DFT results

When a Ge_Sb center in InAlNSb (No. 160) (1 out of 7) is calculated with PBE, the density of states within about 0.4 eV of the Fermi level is 0.243 states/eV per atom.